Calculated properties

- tetragonal NbRuCoAl intermetallic [P4mm], +2% strain applied along the [001] axis: PBEsol strain averaged over the two transverse directions -0.692 %
- double perovskite Ba2ScNbO6 [Fm-3m]: SevenNet-0 (machine-learned potential) E_form -3.12 eV/atom
- orthorhombic Ge1 O8 Si2 Ti1 [Immm], biaxially strained by -2% in the (100) plane: r2SCAN lattice parameter along the a axis 5.669 Å, cell parameter along the b axis 5.999 Å, c-axis lattice parameter 6.074 Å, mass density 4.898 g cm⁻³, average nearest-neighbor distance ⟨dNN⟩ 1.794 Å, shortest O–neighbor distance in the first coordination shell 1.750 Å
- InCuO [Pma2], at 4 GPa: PBE computed energy band gap 0.00 eV
- Ti3Rh5 [Pbam], +3.38% shear strain between [100] and [001]: PBE N(E) within ~0.4 eV of EF 0.543 states/eV per atom, strain energy Es 5.063 meV atom⁻¹, τ 3.257 GPa
- trigonal titanium niobium aluminum carbide Ti₃Nb₃Al₂C₄ [P-3m1], biaxially strained by +1% in the (0001) plane: PET-OMAD-S (machine-learned potential) strain energy Es 2.654 meV atom⁻¹, avg. in-plane stress (+ = tension) 3.252 GPa
- orthorhombic hafnium zirconium titanium oxide HfZrTi₂O₈ [C222]: vdW-DF computed direct gap Eg,dir 2.113 eV
- GeCo [Pm-3m], spins ferromagnetic: r2SCAN (remark: doubtful) N(E) within ~0.4 eV of EF 0.317 states/eV per atom, spin polarization ratio near the Fermi energy 18.44 %
- hexagonal LaPd₂Al₃ intermetallic [P6/mmm]: MACE-MPA-0 (machine-learned potential) bulk elastic modulus 92 GPa
- Sn2Si4C3Ge3 [P3m1]: r2SCAN N(E) within ~0.4 eV of EF 0.241 states/eV per atom
- orthorhombic copper indium gallium oxide Cu₂InGaO₄ [Pmma]: HSE06 computed energy band gap 1.69 eV
- wilkmanite (trinickel tetraselenide), biaxially strained by +3% in the (010) plane: BLYP N(E) within ~0.2 eV of EF 0.752 states/eV per atom, strain energy Es 9.925 meV atom⁻¹, avg. in-plane stress (+ = tension) 2.451 GPa